Calculated properties

Q: What does GGA-PBEsol give for PbAu2P2 (Cmcm) (r2SCAN-relaxed structure, a < c < b)?
A: The Sharvin conductance per unit area through the (001) plane is 0.448 ×10¹⁵ S/m², the Sharvin conductance per unit area through the (100) plane is 0.502 ×10¹⁵ S/m², the Sharvin conductance per unit area through the (010) plane is 0.374 ×10¹⁵ S/m², the Sharvin conductance per unit area through the (110) plane is 0.505 ×10¹⁵ S/m², the Sharvin conductance per unit area through the (101) plane is 0.507 ×10¹⁵ S/m² and the Sharvin conductance per unit area through the (011) plane is 0.444 ×10¹⁵ S/m².

Task: estimate the PBE0-D3(BJ) result for the gas-phase reaction NH2F → NHF + H.
Answer: length of the N-H bond to the dissociating ligand before dissociation 1.019 Å, summed Wiberg-Mayer bond order to the departing ligand 0.88, relaxed force constant of the breaking bond 668 N/m, q_Bader(leaving ligand) in the reactant 0.38 e and bond snapping energy (electronic, unrelaxed fragments) 399 kJ/mol

Task: estimate the transition-state theory on HSE06-D3(BJ)//r²SCAN+rVV10 result for the etch step (*O)2(*SiF)SiF + HF(g) → (*O)2SiF2 + *SiHF (HF breaking the Si-Si dimer bond; O inserted in two of its back bonds) on Si(100)-(2×1), with one F on each dimer atom (1.18 nm² cell) (remark: r2SCAN+rVV10 missed its lab check on barriers).
Answer: log₁₀[r(1 Torr, 25 °C)/s⁻¹] for reaction from the gas phase (r per free site) -21.9, log₁₀[r(1 Torr, 250 °C)/s⁻¹] for reaction from the gas phase (r per free site) -11.3, log₁₀[r(1 Torr, 600 °C)/s⁻¹] for reaction from the gas phase (r per free site) -5.5, log₁₀[k(25 °C)/s⁻¹] for reaction from the adsorbed complex -15.3 and log₁₀[k(250 °C)/s⁻¹] for reaction from the adsorbed complex -3.4

Q: What does scalar-relativistic Hartree-Fock give for an isolated Kr⁰–Bi⁰ atom pair (zero of energy at infinitely separated atoms, lowest electronic state obtained) (remark: not checked against measurements; lacks spin-orbit coupling, which matters here)?
A: The pair potential V(r) at r = 1.8 Å is 16.96 eV, the pair potential V(r) at r = 2 Å is 9.353 eV, the pair potential V(r) at r = 2.2 Å is 5.571 eV, the pair potential V(r) at r = 2.4 Å is 3.699 eV, the pair potential V(r) at r = 2.6 Å is 2.432 eV and the pair potential V(r) at r = 2.8 Å is 1.466 eV.

Q: What does rev-vdW-DF2//r²SCAN+rVV10 give for the reaction Ru(acac)2(CO)2 → Ru(acac)2(CO)* + CO (Ru(acac)2(CO)2 = bis(acetylacetonato)dicarbonylruthenium) at a full inhibitor layer of (dimethylamino)trimethylsilane (bound by SiMe3(NMe2) + H* → SiC3H9* + C2H7N; 2.8 per nm²) on amorphous SiO2 with 4.1 OH per nm² (1.45 nm² cell) (remark: not checked against measurements; one patch of a glass that a learned potential made; the separated products may be too high; the slab has a lower form)?
A: The ΔE, separated reactants → separated products is 2.48 eV.

Q: What does r²SCAN+rVV10 give for a free-standing wurtzite (P6_3mc) GaN(11-20) slab with 10 cation layers (relaxed in-plane lattice parameters, as-cut surface areas, clean surfaces) (remark: not checked against measurements)?
A: The effective coordination number in cation layer 1 from the surface, averaged over both faces is 3.0, the effective coordination number in cation layer 2 from the surface, averaged over both faces is 4.0, the effective coordination number in cation layer 3 from the surface, averaged over both faces is 4.0, the effective coordination number in cation layer 4 from the surface, averaged over both faces is 4.0 and the effective coordination number in cation layer 5 from the surface, averaged over both faces is 4.0.

Q: What does r²SCAN give for a free-standing 1.1 nm thick (100) film of CoSi (P213) (20 atomic layers, both faces Co/Si-terminated and cut 0.87 Å above the next Co/Si layer, with 5.2 F atoms/nm² adsorbed in an ordered layer on the top face) (remark: magnetic here, unlike the bulk, perhaps spuriously)?
A: The z(F) − z(highest film atom) is 1.59 Å and the minimum distance between adsorbed F and its nearest Si neighbor is 1.63 Å.

Task: estimate the r²SCAN-D4//ωB97X-D3(BJ) result for the dissociation of CrOBr3 into CrBr3 and O in the gas phase (remark: not checked against measurements).
Answer: dissociation energy at 0 K 4.74 eV